- Co6Al5Ge [Cmmm], Cu substituting for Co (14-fold site), 8.33% Cu: PBEsol+DMFT largest local d moment surviving at long times in the paramagnet 0.299 μB, largest instantaneous d-shell magnetic moment 1.338 μB
- tetragonal RhNi<sub>3</sub>(100) surface [I4/mmm], film thickness 5.3 Å: PBEsol+DMFT largest local d moment surviving at long times in the paramagnet 0.575 μB, largest instantaneous d-shell magnetic moment 1.241 μB, quasiparticle mass enhancement factor m*/m<sub>b</sub> 2.317
- orthorhombic Rb<sub>2</sub>VAs<sub>2</sub> [Ibam]: PBEsol+DMFT largest local d moment surviving at long times in the paramagnet 1.033 μB, largest instantaneous d-shell magnetic moment 2.045 μB
- monoclinic Hf<sub>5</sub>TiN<sub>5</sub>(100) surface [C2/m], film thickness 4.7 Å: PBEsol+DMFT largest local d moment surviving at long times in the paramagnet 0.083 μB, largest instantaneous d-shell magnetic moment 1.342 μB, quasiparticle mass enhancement factor m*/m<sub>b</sub> 1.026